Computed values

optB88-vdW gives LiBiZr2O6 in P4/mmm (remark: doubtful) an orientationally averaged effective hole mass (harmonic average) of 1.730 m_0.
GLLB-SC gives Cu4ICl3 in P-43m an orientationally averaged effective hole mass (harmonic average) of 0.774 m_0.
rSCAN gives WMoO6 in Fm-3m (remark: doubtful) an orientationally averaged effective hole mass (harmonic average) of 1.698 m_0.
r2SCAN+D3(BJ)-ATM predicts that WMoS2Se2 in P-6m2 (-0.75% uniaxial strain along [1-100]) has an orientationally averaged effective hole mass (harmonic average) of 0.798 m_0, an E(ε) − E(0) of 0.705 meV atom⁻¹ and a uniaxial tensile stress (negative in compression) of -1.561 GPa.
LAK gives InAlN2 in P3m1 an orientationally averaged effective hole mass (harmonic average) of 0.546 m_0.
LDA gives Mg3Zn2S5 in I4/mmm (remark: doubtful) an orientationally averaged effective hole mass (harmonic average) of 0.497 m_0.
TPSS predicts that SnPBr in P3m1 (remark: doubtful) has an orientationally averaged effective hole mass (harmonic average) of 0.630 m_0.
TPSS gives MgLa2TiO6 in P4/mmm an orientationally averaged effective hole mass (harmonic average) of 0.989 m_0.
r2SCAN gives RbAgO in I4/mmm (-1% biaxial strain in the (100) plane) (remark: doubtful) an orientationally averaged effective hole mass (harmonic average) of 3.934 m_0.
PBE predicts that YScInAlO6 in R3 (+3% uniaxial strain along [1-100]) (remark: doubtful) has an orientationally averaged effective hole mass (harmonic average) of 1.660 m_0.
vdW-DF-C09 predicts that BrF3 (bromine(III) fluoride) in Cmc21 (+1% biaxial strain in the (001) plane) (remark: doubtful: it relaxed to a cell whose proportions differ from the given one's by over 8%) has an orientationally averaged effective hole mass (harmonic average) of 1.643 m_0, an E(ε) − E(0) of 0.215 meV atom⁻¹ and an average of the two in-plane principal stresses (tension taken as positive) of 0.206 GPa.
PBE predicts that CrNbO4 (chromium orthoniobate) in Imm2 has an orientationally averaged effective hole mass (harmonic average) of 2.014 m_0 and a highest spin magnetic moment among all atomic sites of 2.669 μ_B.
r2SCAN gives InBiS2 in P3m1 an orientationally averaged effective hole mass (harmonic average) of 0.588 m_0.
r2SCAN+D3(BJ) gives AlB3N4 in Imm2 (remark: doubtful) an orientationally averaged effective hole mass (harmonic average) of 1.143 m_0.
PBE+D3 gives Sn2Ge3SiN8 in C2 (+2.4% biaxial strain in the (001) plane) (remark: doubtful) an orientationally averaged effective hole mass (harmonic average) of 1.700 m_0.
PBEsol predicts that HfZr2SiO8 in I-4 has an orientationally averaged effective hole mass (harmonic average) of 2.164 m_0.